Simulation summary

| formula | space group | case | theory | remark | result |
|---|---|---|---|---|---|
| GeSi$_7$ | No. 8 | -0.8% equibiaxial strain in (001) | r2SCAN | - | energy relative to the unstrained cell 1.645 meV/atom; mean in-plane stress, positive in tension -1.627 GPa |
| ZrAuGa intermetallic | No. 216 | +1.5% strain applied along the [001] axis | r²SCAN+rVV10 | - | energy relative to the unstrained cell 1.431 meV/atom; uniaxial stress, positive in tension 1.514 GPa |
| In$_5$As$_2$Sb$_3$ | No. 160 | +1.5% biaxial strain parallel to (11$\bar{2}$0), zero out-of-plane strain | r²SCAN+D4 | - | energy relative to the unstrained cell 5.018 meV/atom; mean in-plane stress, positive in tension 1.631 GPa |
| CsBrF$_2$ | No. 58 | +1% equibiaxial strain in (010) | r2SCAN | - | energy relative to the unstrained cell 0.359 meV/atom; mean in-plane stress, positive in tension 0.204 GPa |
| CuAu-ordered GaAlN$_2$ | - | sheared by +3.38% between the [100] and [001] axes | PBEsol+D3(BJ) | - | energy relative to the unstrained cell 6.273 meV/atom; shear stress 5.497 GPa |
| h-BN | P63/mmc | -1.2% biaxial strain in the (0001) plane | rev-vdW-DF2 | - | energy relative to the unstrained cell 9.032 meV/atom; mean in-plane stress, positive in tension -13.66 GPa |
| B2 MnPd | - | +1.2% equibiaxial strain in (001) | HSE06 | not the ground state; doubtful | energy relative to the unstrained cell -6.426 meV/atom |
| HfNbC2 | R-3m | +1% biaxial strain in the (11-20) plane | PET-OMat-S (machine-learned potential) | - | energy relative to the unstrained cell 3.835 meV/atom; mean in-plane stress, positive in tension 5.127 GPa |